crystal & space group & system & functional & result \\
\hline
triclinic ordered MgSn$_{0.25}$Ge$_{0.25}$Si$_{0.5}$N$_2$ & P1, no. 1 & +2.25% uniaxial strain along [100] & GGA-PBE & E$_{strain}$ 4.043 meV/atom; uniaxial stress (tension positive) 5.025 GPa \\
rhombohedral GaBAs$_2$ & R3m, no. 160 & +1.5% biaxial strain in the (0001) plane & GGA-PBEsol & E$_{strain}$ 4.696 meV/atom; mean in-plane stress σ$_∥$ (positive = tensile) 2.812 GPa \\
trigonal PbSbAsO$_6$ & P$\bar{3}$1c, no. 163 & +2.4% biaxial strain in the (0001) plane & MACE-MPA-0 (machine-learned potential) & E$_{strain}$ 14.05 meV/atom; mean in-plane stress σ$_∥$ (positive = tensile) 6.459 GPa \\
rhombohedral ordered Mg$_{0.5}$Zn$_{0.5}$O & R$\bar{3}$m, no. 166 & -2% uniaxial strain along [0001] & CHGNet 0.3.0 (machine-learned potential) & E$_{strain}$ 2.554 meV/atom; uniaxial stress (tension positive) -4.028 GPa \\
beta-CoAl & - & +2% uniaxial strain along [111] & MACE-MPA-0 (machine-learned potential) & E$_{strain}$ 4.519 meV/atom; uniaxial stress (tension positive) 6.083 GPa \\
orthorhombic ordered Ge$_{0.3}$Si$_{0.7}$ & Imm2, no. 44 & -0.8% biaxial strain in the (001) plane & GGA-PBEsol & E$_{strain}$ 1.335 meV/atom; mean in-plane stress σ$_∥$ (positive = tensile) -1.300 GPa \\
Mg6N2PSb & P4/mmm & -3.6% uniaxial strain along [110] & SevenNet-0 (machine-learned potential) & E$_{strain}$ 6.245 meV/atom; uniaxial stress (tension positive) -3.638 GPa \\
orthorhombic Na$_2$ZnBr$_4$ & Pnma, no. 62 & -2.25% biaxial strain in the (001) plane & r²SCAN & E$_{strain}$ 2.821 meV/atom; mean in-plane stress σ$_∥$ (positive = tensile) -0.624 GPa \\